Compound & Space group & Theory & Result \\
\hline
Sc6SiAs2Se3 & C2/m & r²SCAN & G-modulus 58.1 GPa; tensile modulus 142 GPa; Poisson ratio (ν) 0.22; theoretical density 4.61 g/cc; inverse volume compressibility 86.2 GPa; universal elastic anisotropy index 0.37 \\
MnCo₆Al₅ & Cmmm & r²SCAN & calculated bandgap energy 0.00 eV \\
Co4RhIr & F-43m & r²SCAN & zz component of the Co electric-field-gradient tensor in its principal axis system -5.86 ×10²¹ V/m²; η of the EFG at Co 0.00; unsigned quadrupole coupling constant (QCC) of Co 59.5 MHz; highest NQR transition frequency for Co 12.7 MHz; zz component of the Rh electric-field-gradient tensor in its principal axis system 0.00 ×10²¹ V/m²; zz component of the Ir electric-field-gradient tensor in its principal axis system 0.00 ×10²¹ V/m² \\
Mn₂Pt₂O₇ & Fd3̄m & r2SCAN+U & wavelength of the reflectance dip 520 nm; reflectivity at the bottom of the spectral dip 16 % \\
BaAu₂GeTe₂Se₂ & C2 & r2SCAN+rVV10 shifted to the HSE06 gap & calculated excess of the optical onset over the energy gap 0.02 eV; direct absorption onset at α = 10 μm⁻¹ 1.89 eV; linear absorption coefficient (direct transitions, 589 nm) 16 per μm; theoretical maximum power conversion efficiency of a 0.5 μm thick solar cell from direct absorption 24.1 % \\
UNi₄Al & F4̄3m & r²SCAN & enthalpy of formation -0.34 eV/atom \\
Y₂NiGa₃ & Pmm2 & r²SCAN & zz component of the Ni electric-field-gradient tensor in its principal axis system 7.33 ×10²¹ V/m²; η of the EFG at Ni 0.13; unsigned quadrupole coupling constant (QCC) of Ni 28.7 MHz; highest NQR transition frequency for Ni 14.4 MHz \\
Sc₆Ru₅ & Immm & r²SCAN & ε_2^inter(0.5 eV) 78; ε_2^inter(0.75 eV) 36; ε_2^inter(1 eV) 33; ε_2^inter(1.25 eV) 25; ε_2^inter(1.5 eV) 17; ε_2^inter(2 eV) 13 \\
La2Ir4SnSi3 & P-4m2 & r²SCAN & G-modulus 67.5 GPa; tensile modulus 179 GPa; Poisson ratio (ν) 0.32; theoretical density 11.2 g/cc; inverse volume compressibility 168 GPa; universal elastic anisotropy index 0.09 \\
Sc₃Ag₂Zn & P4/mmm & r²SCAN & average Sc Bader charge 1.51 e; average Ag Bader charge -1.54 e; average Zn Bader charge -1.45 e \\
PbGdCuS3 & Cmcm & r2SCAN shifted to the HSE06 gap & n_a(589 nm) 3.24; index of refraction along b at a wavelength of 589 nm 3.06; index of refraction for c-polarized light (589 nm) 3.04 \\
Nb₄AuC₂As & P6̄m2 & r²SCAN & occupation n_4d per Nb atom 4.1; occupied Nb 4d band center relative to the Fermi level -3.35 eV; occupation n_5d per Au atom 9.5; occupied Au 5d band center relative to the Fermi level -4.60 eV; occupation n_2p per C atom 3.2; occupied C 2p band center relative to the Fermi level -4.55 eV \\